r2SCAN+rVV10 run on (0001) face of beta-Si3N4 carrying 6.0 NH2 sites and 6.0 NH sites per nm², band of the antisymmetric N-H stretch of weakly hydrogen-bonded NH2 bonded to Hf and Si (one mode per cell) at the reacting site before the step N-HfCl3* + N2H4 → N-HfCl2(NHNH2)* + HCl (earlier: HfCl4 binds at N-H and loses Cl as HCl), cell covering 1.5 square nanometres (remark: such values missed their lab check in r2SCAN+rVV10; rough for a hydrogen-bonded group) finished: anharmonic wavenumber (Morse estimate) = 3397 cm-1
r2SCAN+rVV10 run on aminated m-HfO2(001) carrying 3.8 μ2-NH2 and 3.8 μ2-OH per nm², band of the O-H stretch of hydrogen-bonded OH bonded to two Hf (the higher in wavenumber of 2 such; one mode per cell) at the reacting site after the step N-H* + MoO2Cl2 → N-MoO2Cl* + HCl, cell covering 1.1 square nanometres (remark: such values missed their lab check in r2SCAN+rVV10; the product may have lower forms; rough for a hydrogen-bonded group) finished: anharmonic wavenumber (Morse estimate) = 2618 cm-1
r2SCAN+rVV10 run on amorphous InGaZnO4 with 6.9 OH per nm², band of the O-H stretch of hydrogen-bonded OH bonded to two Zn (one mode per cell) at the reacting site after the step O-SiH2(NEt2)* + H2O → O-SiH2(OH)* + HNEt2 (earlier: SiH2(NEt2)2 binds at O-H and loses NEt2 as HNEt2), 1.2 nm² cell (remark: such values missed their lab check in r2SCAN+rVV10; one small patch, and a learned potential made the glass; the product may have lower forms; rough for a hydrogen-bonded group) finished: anharmonic wavenumber (Morse estimate) = 3448 cm-1
r2SCAN+rVV10 run on α-quartz SiO2(0001) with 9.7 geminal SiOH/nm², band of the O-H stretch of hydrogen-bonded OH bonded to Si (the lower in wavenumber of 2 such; 2 modes per cell) at the reacting site before the step O-H* + SiMe3(NMe2) → O-SiMe3* + HNMe2, cell covering 1.4 square nanometres (remark: such values missed their lab check in r2SCAN+rVV10; rough for a hydrogen-bonded group) finished: anharmonic wavenumber (Morse estimate) = 3171 cm-1
r2SCAN+rVV10 run on mixed adlayer of H2S, SH and H on sphalerite-structure ZnS(110), formed by adsorbing one molecule per top-layer Zn and dissociating a third of the molecules, band of the S-H stretch of hydrogen-bonded SH2 bonded to Zn (the higher in wavenumber of 2 such; one mode per cell), cell covering 1.2 square nanometres (remark: rough for a hydrogen-bonded group) finished: anharmonic wavenumber (Morse estimate) = 2079 cm-1
r2SCAN+rVV10 run on hydroxylated α-Al2O3(0001) (15.3 bridging OH/nm²), band of the O-H stretch of hydrogen-bonded OH bonded to two Al (one mode per cell) at the reacting site before the step O-H* + O-SiMe2(NMe2)* → (O)2SiMe2* + HNMe2 (earlier: SiMe2(NMe2)2 binds at O-H and loses NMe2 as HNMe2), cell covering 1.4 square nanometres (remark: such values missed their lab check in r2SCAN+rVV10; rough for a hydrogen-bonded group) finished: anharmonic wavenumber (Morse estimate) = 2857 cm-1
r2SCAN+rVV10 run on Si (001) (2×1 phase, Cl-capped elsewhere), band of the Se-H stretch of weakly hydrogen-bonded SeH bonded to Si (one mode per cell) at the reacting site after the step H2Se(g) → SeH* + H* (at the two atoms of one dimer (bare Si and bare Si)), cell covering 2.4 square nanometres (remark: the product may have lower forms; rough for a hydrogen-bonded group) finished: anharmonic wavenumber (Morse estimate) = 2293 cm-1